Simulation summary

Task: estimate the r2SCAN result for Fe$_4$V$_3$ (R$\bar{3}$).
Answer: mean Bader basin volume (V) 10.6 Å³ and mean Bader basin volume (Fe) 13.9 Å³

Q: What does r2SCAN give for U$_3$CdRb$_4$O$_{12}$ (Im$\bar{3}$m)?
A: The mean Bader basin volume (Rb) is 22.4 Å³, the mean Bader basin volume (Cd) is 15.3 Å³, the mean Bader basin volume (U) is 14.1 Å³ and the mean Bader basin volume (O) is 14.6 Å³.

Task: estimate the r2SCAN result for ZnIr$_2$Ni (C2/m).
Answer: mean Bader basin volume (Ni) 10.6 Å³, mean Bader basin volume (Ir) 16.1 Å³ and mean Bader basin volume (Zn) 10.3 Å³

Q: What does r2SCAN give for Zr$_2$AgNa$_3$Se$_6$ (C2/m)?
A: The mean Bader basin volume (Na) is 9.5 Å³, the mean Bader basin volume (Ag) is 20.0 Å³, the mean Bader basin volume (Zr) is 13.6 Å³ and the mean Bader basin volume (Se) is 34.7 Å³.

Task: estimate the r2SCAN result for Ca2Cu7Zn (P-4m2).
Answer: mean Bader basin volume (Ca) 13.6 Å³, mean Bader basin volume (Cu) 17.1 Å³ and mean Bader basin volume (Zn) 16.5 Å³

Task: estimate the r2SCAN result for Cs$_2$Sr$_2$C$_3$O$_9$ (I2$_1$3).
Answer: mean Bader basin volume (Cs) 32.9 Å³, mean Bader basin volume (Sr) 17.5 Å³, mean Bader basin volume (C) 2.9 Å³ and mean Bader basin volume (O) 16.1 Å³

Task: estimate the r2SCAN result for Sn$_6$Mg$_6$La (Immm).
Answer: mean Bader basin volume (La) 24.8 Å³, mean Bader basin volume (Mg) 7.4 Å³ and mean Bader basin volume (Sn) 42.6 Å³

Q: What does r2SCAN give for BiZnTi$_6$ (Pm$\bar{3}$)?
A: The mean Bader basin volume (Ti) is 14.8 Å³, the mean Bader basin volume (Zn) is 22.4 Å³ and the mean Bader basin volume (Bi) is 28.9 Å³.